Relaxed structures from a DFT study of an ordered monolayer of the carboxylic acid C12H22O2 (R-COOH → RCOO* + ½ H2, R = undec-10-enyl) on bare TiN(100)

They can include metastable forms, forms that only their symmetry keeps from distorting, and reference structures, such as a clean host or a free molecule. Many lattices were held, and may come from another functional. Learned potentials proposed many of the starting structures, and made any amorphous part.

A slab (24 C, 42 H, 20 N, 4 O and 20 Ti atoms), relaxed in rev-vdW-DF2 with the first 20 atoms held:
110
Lattice="0 10.77 0 -4.1423 -0.8285 0 0 0 42" pbc="T T F"
Ti -2.071 -0.414 1
N 0 0 1
N -2.485 1.657 1
Ti -0.414 2.071 1
Ti -2.9 3.728 1
N -0.828 4.142 1
N -3.314 5.799 1
Ti -1.243 6.213 1
Ti -3.728 7.87 1
N -1.657 8.285 1
N -2.071 -0.414 3.112
Ti 0 0 3.112
Ti -2.485 1.657 3.112
N -0.414 2.071 3.112
N -2.9 3.728 3.112
Ti -0.828 4.142 3.112
Ti -3.314 5.799 3.112
N -1.243 6.214 3.112
N -3.728 7.87 3.112
Ti -1.657 8.285 3.112
Ti -2.078 -0.413 5.236
N -0.006 0 5.238
Ti -0.422 2.088 5.223
Ti -2.893 3.732 5.234
Ti -1.234 6.212 5.233
Ti -3.73 7.853 5.221
N -2.489 1.659 5.257
N -0.823 4.148 5.259
N -3.307 5.797 5.259
N -1.66 8.283 5.255
Ti -0.013 -0.002 7.23
N -0.433 2.047 7.304
N -2.873 3.746 7.314
N -1.212 6.209 7.312
N -3.756 7.886 7.301
N -2.085 -0.416 7.366
Ti -2.496 1.654 7.374
Ti -0.807 4.142 7.371
Ti -3.295 5.809 7.373
Ti -1.666 8.285 7.365
O -2.816 1.785 9.428
O -0.518 3.935 9.398
O -3.124 6.124 9.409
O -1.924 8.053 9.409
C -3.778 2.409 9.998
C -2.589 7.125 9.992
H -0.409 9.343 11.24
C -3.91 2.266 11.5
C -2.793 7.262 11.48
H -1.526 4.329 11.65
H -3.06 9.416 11.576
H -0.284 2.127 11.664
H -3.294 6.352 11.843
C -3.624 8.504 11.844
H -2.901 2.153 11.933
H -0.021 5.182 11.971
H -1.802 7.324 11.965
C -0.55 4.229 12.157
H -1.531 -0.107 13.2
C -3.969 8.497 13.334
H -0.402 8.406 13.563
H -0.021 0.685 13.682
C -0.76 4.032 13.657
H -1.319 3.091 13.829
H -2.48 5.33 13.757
C -0.622 10.536 13.822
H -3.036 8.415 13.925
H -0.951 6.132 14.129
H -3.925 3.075 14.165
C -1.521 5.196 14.292
H -2.676 1.026 15.253
C -1.018 10.4 15.294
H -1.639 9.489 15.417
H -1.143 1.734 15.782
C -1.81 5.035 15.783
H -3.51 6.371 15.784
C -1.774 0.829 15.866
H -2.399 4.112 15.943
H -0.107 10.224 15.899
H -1.979 7.15 16.197
H -0.861 4.897 16.338
C -2.573 6.229 16.359
C -2.182 0.627 17.326
H -3.846 2.018 17.337
H -2.813 -0.281 17.407
C -2.912 6.101 17.843
H -0.456 8.283 17.783
H -1.279 0.421 17.932
C -2.935 1.812 17.932
H -2.312 2.723 17.862
H -3.513 5.187 18.012
H -3.07 8.23 18.214
H -1.98 5.962 18.427
C -3.673 7.315 18.375
C -3.323 1.573 19.398
H -3.91 0.634 19.455
H -0.926 3.762 19.483
H -1.661 9.371 19.832
C -4.039 7.208 19.863
H -2.412 1.406 20.001
C -4.123 2.692 19.992
H -0.478 7.105 20.008
C -0.701 9.207 20.343
H -3.123 7.104 20.473
C -3.773 3.4 21.07
C -0.332 10.054 21.308
H -0.26 5.032 21.458
H -0.962 0.127 21.604
H -2.839 3.198 21.604
H -3.524 9.107 21.838

A slab (24 C, 42 H, 20 N, 4 O and 20 Ti atoms), relaxed in rev-vdW-DF2 with the first 20 atoms held:
110
Lattice="5.7992 3.3138 0 -3.3138 5.7992 0 0 0 42" pbc="T T F"
N 0 0 1
Ti -0.414 2.071 1
N 1.657 2.485 1
Ti 3.728 2.9 1
N -0.828 4.142 1
Ti 1.243 4.556 1
N 3.314 4.971 1
Ti -1.243 6.213 1
N 0.828 6.628 1
Ti 2.9 7.042 1
Ti 0 0 3.112
N -0.414 2.071 3.112
Ti 1.657 2.485 3.112
N 3.728 2.9 3.112
Ti -0.828 4.142 3.112
N 1.243 4.557 3.112
Ti 3.314 4.971 3.112
N -1.243 6.213 3.112
Ti 0.828 6.628 3.112
N 2.9 7.042 3.112
Ti -0.413 2.073 5.244
Ti 3.735 2.926 5.227
Ti 1.234 4.53 5.227
Ti -1.27 6.221 5.228
N 0.827 6.627 5.238
Ti 2.926 7.035 5.227
N 1.66 2.483 5.264
N -0.827 4.146 5.263
N 3.311 4.973 5.259
N 2.482 9.11 5.26
Ti 0.827 6.626 7.213
N 3.753 2.884 7.307
N 1.218 4.57 7.314
N -1.229 6.238 7.306
N 2.884 7.017 7.317
N -0.413 2.075 7.381
Ti 1.655 2.505 7.388
Ti -0.846 4.141 7.386
Ti 3.31 4.96 7.374
Ti -3.3 5.794 7.378
O 1.97 2.718 9.442
O -1.07 4.446 9.434
O 3.113 4.678 9.406
O -3.033 5.587 9.42
C 2.661 3.641 9.998
C -1.999 5.109 10.006
H 4.682 4.822 11.386
H 0.171 6.042 11.38
H 3.592 2.514 11.509
C 3.018 3.46 11.458
C -1.884 5.381 11.489
H 0.924 0.544 11.672
H 2.086 3.274 12.023
H -0.018 4.4 12.001
H -2.48 4.608 12.015
C -0.458 5.412 12.037
C 3.834 4.599 12.059
H 3.222 5.519 12.086
H 0.263 2.264 13.376
H 4.924 3.328 13.429
H 1.586 6.733 13.39
C 4.343 4.27 13.461
C -0.434 5.966 13.463
H -0.93 6.956 13.472
C -0.587 2.06 14.058
H -1.17 3 14.106
H 3.488 4.074 14.138
H 1.454 5.12 14.105
H -1.047 5.317 14.12
C 0.962 6.11 14.063
H 0.536 0.787 15.401
C -0.053 1.724 15.449
H 1.679 3.022 15.404
H 2.967 7.501 15.402
H 0.453 7.727 15.404
C 0.945 6.737 15.457
C 0.803 2.833 16.057
H 0.221 3.774 16.068
H 4.894 4.829 16.125
H 0.314 6.119 16.127
C 2.331 6.896 16.079
H 2.818 5.905 16.153
H -1.454 4.945 17.42
H 1.835 8.556 17.376
H 1.886 1.596 17.466
C 1.277 2.521 17.475
H 3.009 3.828 17.536
C 2.3 7.555 17.458
H 1.492 4.594 18.029
H 0.396 2.305 18.111
C 2.077 3.657 18.108
C -2.12 4.379 18.101
H 1.64 6.97 18.13
H -1.662 3.38 18.227
H -2.683 6.07 19.306
H -0.089 5.809 19.424
C -2.178 5.096 19.457
C 2.416 3.411 19.585
H 3.045 2.51 19.695
H 1.467 3.202 20.118
C -0.835 5.331 20.076
H 2.598 5.558 20.058
C 3.09 4.588 20.221
H 2.985 7.838 20.158
C 4.213 4.549 20.943
H 4.73 3.606 21.135
C -0.493 5.021 21.329
H -1.145 2.138 21.37
H 0.504 5.228 21.724
H -1.209 4.551 22.011

A slab (24 C, 42 H, 20 N, 4 O and 20 Ti atoms), relaxed in rev-vdW-DF2 with the first 20 atoms held:
110
Lattice="0 10.77 0 -4.1423 -0.8285 0 0 0 42" pbc="T T F"
Ti -2.071 -0.414 1
N 0 0 1
N -2.485 1.657 1
Ti -0.414 2.071 1
Ti -2.9 3.728 1
N -0.828 4.142 1
N -3.314 5.799 1
Ti -1.243 6.213 1
Ti -3.728 7.87 1
N -1.657 8.285 1
N -2.071 -0.414 3.112
Ti 0 0 3.112
Ti -2.485 1.657 3.112
N -0.414 2.071 3.112
N -2.9 3.728 3.112
Ti -0.828 4.142 3.112
Ti -3.314 5.799 3.112
N -1.243 6.214 3.112
N -3.728 7.87 3.112
Ti -1.657 8.285 3.112
N -0.005 -0.001 5.235
N -2.49 1.66 5.249
Ti -0.424 2.091 5.219
Ti -2.892 3.737 5.239
Ti -1.234 6.21 5.241
Ti -3.729 7.849 5.221
Ti -2.076 10.353 5.231
N -0.822 4.149 5.267
N -3.307 5.796 5.266
N -1.66 8.28 5.254
Ti -0.014 -0.003 7.224
N -0.432 2.045 7.296
N -2.874 3.745 7.322
N -1.212 6.208 7.325
N -3.756 7.886 7.3
N -2.083 -0.417 7.358
Ti -2.492 1.651 7.353
Ti -0.805 4.138 7.388
Ti -3.297 5.81 7.386
Ti -1.668 8.287 7.365
O -2.801 1.756 9.379
O -0.519 3.88 9.442
O -3.124 6.14 9.434
O -1.92 8.066 9.406
C -3.757 2.34 9.994
C -2.56 7.133 10.005
H -2.097 0.84 11.502
C -3.791 2.175 11.5
C -2.632 7.211 11.513
H -3.646 0.022 11.701
H -0.876 5.968 11.736
H -0.699 3.049 11.832
H -3.697 7.2 11.812
H -2.195 8.171 11.83
H -3.302 3.078 11.916
H -2.399 5.096 11.895
C -3.076 0.921 12.006
C -1.891 6.038 12.169
H -1.176 10.354 13.445
C -2.87 0.93 13.519
C -1.797 6.182 13.688
H -2.312 1.847 13.797
H -0.061 4.913 13.865
H -1.279 7.131 13.93
H -2.705 9.566 13.865
C -2.104 -0.289 14.038
H -3.845 1.003 14.039
H -1.591 4.075 14.139
H -2.814 6.27 14.123
C -1.052 5.021 14.345
C -1.747 -0.18 15.52
H -0.06 9.23 15.455
H -1.149 0.74 15.68
H -3.276 3.037 15.924
C -0.852 5.172 15.852
H -1.581 8.476 15.957
H -2.673 -0.043 16.112
H -0.291 6.106 16.051
C -0.97 9.392 16.068
H -0.667 3.058 16.271
H -1.833 5.288 16.354
C -0.096 3.99 16.46
H -3.01 7.397 17.509
C -0.571 9.568 17.533
H -4.111 9.663 17.639
H -2.249 1.967 17.921
C -3.961 3.289 17.957
H -0.379 7.465 18.024
C -3.925 7.563 18.111
H -1.481 9.732 18.143
H -3.394 4.22 18.154
H -3.765 1.167 18.348
C -3.181 2.095 18.507
H -0.776 4.222 18.505
H -1.765 6.456 19.622
C -3.537 7.786 19.58
H -2.976 8.739 19.65
H -1.069 0.876 19.982
C -2.824 2.22 19.995
H -2.241 3.151 20.131
C -2.701 6.681 20.153
H -0.306 8.745 20.192
C -2.028 1.051 20.49
H -3.743 2.336 20.599
C -3.01 5.974 21.244
C -2.404 0.217 21.464
H -2.353 5.187 21.623
H -3.935 6.16 21.8
H -1.781 10.141 21.767
H -3.353 0.348 21.993

A slab (12 C, 21 H, 12 N, 2 O and 12 Ti atoms), relaxed in rev-vdW-DF2 with the first 12 atoms held:
59
Lattice="-3.3138 5.7992 0 -4.1423 -0.8285 0 0 0 42" pbc="T T F"
Ti -2.071 -0.414 1
N 0 0 1
Ti -4.557 1.243 1
N -2.485 1.657 1
N -4.971 3.314 1
Ti -2.9 3.728 1
N -2.071 -0.414 3.112
Ti 0 0 3.112
N -4.557 1.243 3.112
Ti -2.485 1.657 3.112
Ti -4.971 3.314 3.112
N -2.9 3.728 3.112
Ti -2.072 -0.394 5.231
Ti -4.557 1.22 5.23
N -4.972 3.313 5.247
Ti -2.901 3.728 5.247
N -2.49 1.661 5.258
N -3.311 5.794 5.262
Ti -4.972 3.315 7.243
N -4.583 1.254 7.313
N -5.363 5.37 7.32
Ti -2.494 1.65 7.373
N -2.9 3.728 7.385
Ti -7.445 4.969 7.382
O -3.963 -0.516 9.436
O -2.758 1.408 9.413
C -3.463 0.515 10.001
H -5.473 2.028 11.038
H -3.944 2.906 11.232
C -3.767 0.758 11.459
C -4.546 2.073 11.639
H -4.341 -0.096 11.853
H -2.813 0.817 12.013
H -6.588 3.612 12.709
H -5.07 4.486 12.944
C -4.886 2.338 13.104
C -5.666 3.632 13.322
H -1.33 2.317 13.508
H -3.952 2.369 13.699
H -0.299 0.152 14.457
H -2.927 0.213 14.654
C -6.024 3.865 14.79
C -3.5 -0.652 15.041
H -2.464 3.828 15.163
H -5.096 3.885 15.395
H -1.372 1.719 16.197
H -3.974 1.734 16.39
C -3.823 -0.424 16.517
C -4.57 0.883 16.774
H -3.597 5.356 16.901
H -2.883 -0.433 17.1
H -2.433 3.333 17.937
C -4.886 1.118 18.259
C -5.633 2.396 18.491
H -1.349 1.092 18.623
H -3.952 1.117 18.85
C -5.234 3.392 19.287
H -5.829 4.301 19.404
H -4.301 3.332 19.855

A slab (12 C, 21 H, 12 N, 2 O and 12 Ti atoms), relaxed in rev-vdW-DF2 with the first 12 atoms held:
59
Lattice="-3.3138 5.7992 0 -4.1423 -0.8285 0 0 0 42" pbc="T T F"
Ti -2.071 -0.414 1
N 0 0 1
Ti -4.557 1.243 1
N -2.485 1.657 1
N -4.971 3.314 1
Ti -2.9 3.728 1
N -2.071 -0.414 3.112
Ti 0 0 3.112
N -4.557 1.243 3.112
Ti -2.485 1.657 3.112
Ti -4.971 3.314 3.112
N -2.9 3.728 3.112
Ti -2.079 -0.398 5.231
Ti -4.548 1.224 5.23
N -4.973 3.312 5.247
Ti -2.903 3.729 5.247
N -2.483 1.662 5.258
N -3.317 5.793 5.262
Ti -4.974 3.315 7.244
N -4.54 1.262 7.315
N -5.402 5.363 7.32
Ti -2.477 1.652 7.373
N -2.902 3.729 7.385
Ti -3.326 5.795 7.382
O -0.29 0.219 9.435
O -2.141 1.534 9.415
C -1.148 0.978 10.001
H -4.178 2.399 11.072
H -5.935 2.468 11.305
C -0.967 1.305 11.465
C -5.01 1.996 11.682
H -4.209 -0.039 11.837
H -1.84 0.913 12.019
H -4.172 4.402 12.811
H -5.911 4.201 13.06
C -4.807 2.358 13.152
C -4.919 3.857 13.418
H -3.823 1.986 13.502
H -5.569 1.835 13.764
H -1.254 0.571 14.628
H -2.921 0.004 14.799
C -4.771 4.229 14.895
C -1.893 -0.136 15.19
H -3.725 4.073 15.224
H -5.39 3.54 15.504
H -1.91 2.386 16.427
H -3.509 1.634 16.475
C -1.882 0.23 16.674
C -2.503 1.602 16.936
H -0.846 0.2 17.063
H -5.76 5.263 17.242
H -4.318 3.341 18.117
C -2.635 1.951 18.425
C -3.356 3.247 18.64
H -3.198 1.133 18.92
H -1.641 1.983 18.908
C -2.927 4.27 19.385
H -3.519 5.183 19.49
H -6.118 3.402 19.923

A slab (12 C, 21 H, 12 N, 2 O and 12 Ti atoms), relaxed in rev-vdW-DF2 with the first 12 atoms held:
59
Lattice="-3.3138 5.7992 0 -4.1423 -0.8285 0 0 0 42" pbc="T T F"
Ti -2.071 -0.414 1
N 0 0 1
Ti -4.557 1.243 1
N -2.485 1.657 1
N -4.971 3.314 1
Ti -2.9 3.728 1
N -2.071 -0.414 3.112
Ti 0 0 3.112
N -4.557 1.243 3.112
Ti -2.485 1.657 3.112
Ti -4.971 3.314 3.112
N -2.9 3.728 3.112
N 0 0 5.248
Ti -4.564 1.262 5.229
Ti -2.894 3.709 5.23
Ti -5.385 5.384 5.248
N -2.487 1.651 5.258
N -4.969 3.32 5.262
Ti -3.313 5.798 7.244
N -4.574 1.223 7.314
N -2.884 3.749 7.32
Ti -2.495 1.66 7.374
Ti -4.96 3.317 7.382
N -5.384 5.384 7.385
O -2.832 1.781 9.415
O -4.683 3.094 9.436
C -3.826 2.333 10.001
H -0.917 0.961 11.084
H -3.298 -0.034 11.223
C -4.012 1.995 11.462
C -4.178 0.478 11.656
H -4.887 2.542 11.848
H -3.119 2.339 12.016
H -4.384 4.781 12.793
H -6.765 3.938 12.942
C -4.32 0.101 13.129
C -3.543 5.22 13.362
H -1.087 1.402 13.553
H -3.466 0.52 13.696
H -4.148 2.749 14.596
H -2.416 3.096 14.688
C -3.654 4.849 14.842
C -3.399 3.37 15.123
H -4.65 5.141 15.229
H -7.059 4.615 15.417
H -3.494 0.863 16.4
H -1.854 1.523 16.405
C -3.389 3.022 16.613
C -2.848 1.619 16.885
H -4.409 3.126 17.03
H -2.76 3.759 17.152
H -1.041 -0.13 18.08
C -2.705 1.286 18.377
C -2.001 -0.018 18.603
H -3.692 1.28 18.872
H -2.12 2.1 18.853
C -5.754 4.774 19.364
H -5.173 3.856 19.48
H -6.703 4.832 19.904

A slab (24 C, 42 H, 28 N, 4 O and 28 Ti atoms), relaxed in rev-vdW-DF2 with the first 28 atoms held:
126
Lattice="-5.7992 7.4561 0 -5.7992 -3.3138 0 0 0 42" pbc="T T F"
Ti -6.214 -1.243 1
N -4.142 -0.829 1
Ti -2.071 -0.414 1
N 0 0 1
N -6.628 0.828 1
Ti -4.557 1.243 1
N -2.485 1.657 1
N -9.113 2.485 1
Ti -7.042 2.9 1
N -4.971 3.314 1
Ti -2.9 3.728 1
Ti -9.527 4.556 1
N -7.456 4.971 1
Ti -5.385 5.385 1
N -6.214 -1.243 3.112
Ti -4.142 -0.829 3.112
N -2.071 -0.414 3.112
Ti 0 0 3.112
Ti -6.628 0.828 3.112
N -4.557 1.243 3.112
Ti -2.485 1.657 3.112
Ti -9.113 2.485 3.112
N -7.042 2.9 3.112
Ti -4.971 3.314 3.112
N -2.9 3.728 3.112
N -9.527 4.557 3.112
Ti -7.456 4.971 3.112
N -5.385 5.385 3.112
Ti -6.233 -1.261 5.217
N -4.143 -0.825 5.246
Ti -2.051 -0.415 5.232
N -6.627 0.829 5.241
Ti -4.535 1.258 5.229
N -9.113 2.484 5.244
Ti -7.022 2.919 5.215
Ti -2.92 3.712 5.234
Ti -9.529 4.556 5.235
Ti -5.406 5.387 5.229
N -2.484 1.653 5.261
N -4.971 3.317 5.258
N -11.594 4.142 5.262
N -7.463 4.971 5.26
Ti -4.139 -0.832 7.233
Ti -6.629 0.83 7.222
Ti -9.122 2.49 7.233
N -6.198 -1.216 7.314
N -2.085 -0.436 7.319
N -7.057 2.872 7.303
N -5.373 5.406 7.318
Ti -5.806 -3.297 7.384
N -8.691 0.425 7.388
N -4.563 1.233 7.371
Ti -2.482 1.664 7.383
Ti -4.964 3.314 7.373
N -9.529 4.556 7.381
Ti -7.445 4.957 7.377
O -0.332 0.177 9.437
O -2.23 1.423 9.427
O -5.282 3.456 9.409
O -7.208 4.659 9.437
C -1.365 0.675 10.003
C -6.314 3.934 9.994
H -7.455 1.685 10.623
H -2.902 -1.334 10.782
H -3.803 0.104 11.32
H -8.611 2.856 11.279
C -1.639 0.3 11.439
C -6.536 3.496 11.419
C -2.929 -0.535 11.547
C -7.619 2.399 11.454
H -0.782 -0.277 11.815
H -5.588 3.099 11.811
H -1.735 1.219 12.045
H -3.052 3.331 12.039
H -6.852 4.351 12.039
H -10.101 4.67 12.185
H -6.654 1.064 12.847
C -7.604 1.629 12.774
C -3.064 -1.177 12.926
C -8.782 0.671 12.931
H -5.204 -1.515 13.019
H -3.923 4.572 12.95
C -4.269 -2.107 13.06
H -7.945 5.699 13.14
H -4.269 1.592 13.561
H -7.596 2.343 13.621
H -3.105 -0.396 13.709
H -5.529 6.252 13.658
H -1.983 2.496 14.145
C -2.889 3.134 14.197
H -9.101 3.913 14.348
C -10.026 4.522 14.347
C -4.115 2.255 14.436
H -5.017 2.896 14.49
C -5.429 6.914 14.541
H -0.559 0.061 14.572
H -5.375 -0.154 15.08
H -8.536 0.478 15.076
H -6.711 4.521 15.133
H -4.138 -2.26 15.22
H -3.112 0.778 15.666
C -4.02 1.414 15.708
H -4.424 5.422 15.74
C -5.332 6.054 15.801
C -5.246 0.533 15.939
H -6.155 1.161 15.964
C -6.552 5.162 16.024
H -7.461 5.786 16.114
H -6.523 -1.911 16.612
H -3.871 2.083 16.577
H -7.835 2.692 16.633
H -10.987 3.393 16.683
H -4.239 -0.89 17.218
C -5.167 -0.283 17.238
H -5.504 3.659 17.159
C -6.422 4.271 17.269
C -6.348 -1.187 17.42
C -7.6 3.367 17.469
H -5.083 0.4 18.103
H -6.277 4.901 18.165
C -7.193 -1.155 18.454
H -2.244 1.476 18.521
H -9.224 2.652 18.635
C -8.374 3.334 18.557
H -7.062 -0.443 19.275
H -8.18 3.986 19.414

A slab (24 C, 42 H, 28 N, 4 O and 28 Ti atoms), relaxed in rev-vdW-DF2 with the first 28 atoms held:
126
Lattice="-5.7992 7.4561 0 -5.7992 -3.3138 0 0 0 42" pbc="T T F"
Ti -6.214 -1.243 1
N -4.142 -0.829 1
Ti -2.071 -0.414 1
N 0 0 1
N -6.628 0.828 1
Ti -4.557 1.243 1
N -2.485 1.657 1
N -9.113 2.485 1
Ti -7.042 2.9 1
N -4.971 3.314 1
Ti -2.9 3.728 1
Ti -9.527 4.556 1
N -7.456 4.971 1
Ti -5.385 5.385 1
N -6.214 -1.243 3.112
Ti -4.142 -0.829 3.112
N -2.071 -0.414 3.112
Ti 0 0 3.112
Ti -6.628 0.828 3.112
N -4.557 1.243 3.112
Ti -2.485 1.657 3.112
Ti -9.113 2.485 3.112
N -7.042 2.9 3.112
Ti -4.971 3.314 3.112
N -2.9 3.728 3.112
N -9.527 4.557 3.112
Ti -7.456 4.971 3.112
N -5.385 5.385 3.112
Ti -6.212 -1.236 5.23
N -4.135 -0.825 5.241
Ti -2.046 -0.407 5.232
Ti -8.697 0.43 5.241
Ti -4.573 1.258 5.219
N -2.488 1.662 5.247
Ti -7.043 2.882 5.228
Ti -9.553 4.533 5.218
N -7.459 4.967 5.241
Ti -5.37 5.378 5.223
N -6.63 0.827 5.264
N -9.111 2.485 5.258
N -4.972 3.314 5.262
N -5.8 7.454 5.261
Ti -4.142 -0.823 7.223
Ti -2.467 1.659 7.241
Ti -7.462 4.976 7.224
N -4.528 1.229 7.306
N -7.067 2.914 7.316
N -9.515 4.585 7.306
N -5.409 5.365 7.319
N -6.203 -1.243 7.367
N -2.074 -0.414 7.397
Ti -6.631 0.845 7.387
Ti -9.13 2.476 7.374
Ti -4.982 3.303 7.379
N -2.899 3.721 7.38
Ti -11.592 4.136 7.383
O -6.305 1.042 9.443
O -9.375 2.725 9.392
O -5.131 2.981 9.425
O -11.243 4.013 9.46
C -5.536 1.904 9.987
C -10.223 3.464 10
H -2.942 1.613 10.668
H -7.876 4.037 10.825
C -4.994 1.609 11.37
H -3.455 3.135 11.389
C -3.528 2.04 11.507
C -9.92 3.709 11.46
H -8.647 5.486 11.505
H -5.12 0.53 11.56
C -8.546 4.39 11.63
H -9.882 2.718 11.943
H -10.731 4.289 11.927
H -6.667 -1.479 12.109
H -5.618 2.136 12.117
H -5.892 4.425 12.247
C -2.894 1.598 12.824
H -2.887 0.492 12.879
C -7.268 -1.187 12.993
H -7.292 -0.079 12.987
C -7.892 4.064 12.972
H -7.811 2.963 13.058
C -6.504 4.68 13.135
H -6.582 5.785 13.139
H -4.557 -1.304 13.603
H -3.517 1.94 13.675
H -3.768 4.454 13.676
H -8.546 4.384 13.807
C -6.585 -1.676 14.269
H -0.718 0.532 14.252
H -5.763 3.099 14.415
C -5.792 4.207 14.403
C -5.193 -1.084 14.483
H -5.269 0.021 14.532
H -10.203 2.543 14.55
C -4.373 4.75 14.556
H -7.222 -1.429 15.143
H -2.46 -1.14 15.179
H -7.409 1.228 15.231
H -6.389 4.503 15.289
H -10.182 4.765 15.695
C -4.506 -1.592 15.751
H -3.615 3.171 15.835
C -3.681 4.277 15.834
H -8.162 2.67 15.922
C -3.157 -0.925 16.012
H -3.296 0.173 16.019
C -8.093 1.57 16.031
H -5.171 -1.408 16.618
H -4.314 4.547 16.699
C -2.517 -1.35 17.34
H -8.125 5.016 17.349
H -1.282 0.477 17.443
C -7.484 1.251 17.403
H -6.165 3.018 17.389
H -7.36 0.159 17.529
C -1.251 -0.604 17.642
C -6.177 1.947 17.633
C -5.06 1.379 18.092
C -5.925 6.318 18.122
H -3.248 -1.159 18.151
H -8.207 1.574 18.179
H -4.141 1.952 18.241
H -5.028 0.316 18.349
H -10.839 3.612 18.325
H -5.853 5.249 18.348

A slab (24 C, 42 H, 28 N, 4 O and 28 Ti atoms), relaxed in rev-vdW-DF2 with the first 28 atoms held:
126
Lattice="-5.7992 7.4561 0 -5.7992 -3.3138 0 0 0 42" pbc="T T F"
Ti -6.214 -1.243 1
N -4.142 -0.829 1
Ti -2.071 -0.414 1
N 0 0 1
N -6.628 0.828 1
Ti -4.557 1.243 1
N -2.485 1.657 1
N -9.113 2.485 1
Ti -7.042 2.9 1
N -4.971 3.314 1
Ti -2.9 3.728 1
Ti -9.527 4.556 1
N -7.456 4.971 1
Ti -5.385 5.385 1
N -6.214 -1.243 3.112
Ti -4.142 -0.829 3.112
N -2.071 -0.414 3.112
Ti 0 0 3.112
Ti -6.628 0.828 3.112
N -4.557 1.243 3.112
Ti -2.485 1.657 3.112
Ti -9.113 2.485 3.112
N -7.042 2.9 3.112
Ti -4.971 3.314 3.112
N -2.9 3.728 3.112
N -9.527 4.557 3.112
Ti -7.456 4.971 3.112
N -5.385 5.385 3.112
Ti -6.192 -1.221 5.226
Ti -2.088 -0.428 5.218
Ti -4.574 1.243 5.229
N -2.482 1.657 5.244
N -9.116 2.485 5.245
Ti -7.023 2.903 5.232
Ti -2.903 3.728 5.23
Ti -9.508 4.569 5.218
Ti -5.406 5.36 5.237
N -5.798 7.455 5.242
N -4.141 -0.826 5.256
N -6.634 0.831 5.256
N -4.966 3.311 5.271
N -7.456 4.968 5.258
Ti -0.001 0 7.225
Ti -2.477 1.669 7.229
Ti -9.122 2.472 7.231
N -2.052 -0.388 7.317
N -4.527 1.228 7.311
N -7.068 2.915 7.315
N -9.548 4.532 7.31
N -6.212 -1.252 7.373
Ti -4.129 -0.832 7.37
Ti -6.621 0.827 7.368
Ti -4.983 3.31 7.405
N -2.9 3.727 7.371
Ti -7.464 4.982 7.378
N -5.387 5.391 7.4
O -3.88 -1.053 9.436
O -6.437 1.114 9.372
O -7.81 5.108 9.428
O -5.091 2.928 9.484
C -5.702 1.939 10.013
C -8.824 5.637 10.002
H -10.123 3.475 10.677
H -5.402 -2.699 11.264
H -6.922 0.048 11.28
C -9.087 5.237 11.432
C -5.521 1.647 11.495
C -10.253 4.23 11.479
H -4.56 1.097 11.562
H -8.176 4.776 11.839
H -3.539 -1.33 12.035
H -5.374 2.595 12.039
C -6.658 0.787 12.054
H -5.756 5.213 12.078
H -7.562 1.414 12.184
H -1.892 1.735 12.793
C -10.322 3.511 12.824
H -6.654 6.476 12.936
H -9.387 2.935 12.966
C -5.717 5.884 12.959
H -5.436 -0.555 13.235
C -6.37 0.03 13.349
H -7.008 3.49 13.582
H -10.345 4.258 13.643
C -7.527 -0.922 13.671
H -2.662 2.981 13.776
H -6.197 0.723 14.195
H -4.749 4.426 14.227
C -5.663 5.053 14.241
H -2.848 -0.078 14.268
C -6.883 4.159 14.456
H -7.795 4.786 14.491
H -6.415 -2.39 14.812
C -1.541 1.523 14.912
C -2.729 0.588 15.146
H -8.154 1.761 15.074
H -5.547 5.727 15.113
H -3.661 1.187 15.194
H -5.888 2.683 15.686
C -6.798 3.316 15.727
H -3.925 -1.86 15.781
H -7.191 -1.153 15.804
C -8.021 2.428 15.947
H -8.932 3.053 15.991
H -1.684 -0.861 16.368
C -2.61 -0.255 16.414
C -3.81 -1.172 16.642
H -3.462 3.256 16.572
H -6.657 3.982 16.6
H -4.738 -0.57 16.676
H -6.991 0.984 17.177
C -7.927 1.578 17.223
H -2.489 0.417 17.285
H -10.79 3.753 17.399
C -3.294 3.966 17.393
C -3.699 -1.988 17.94
H -8.559 4.881 17.904
H -7.84 2.236 18.108
C -10.661 4.546 18.149
C -4.13 3.961 18.435
H -4.968 3.262 18.493
H -3.611 -1.299 18.799
C -5.742 -2.817 19.149
H -0.784 -0.194 19.241
H -4.006 4.659 19.268
H -5.651 -2.042 19.916
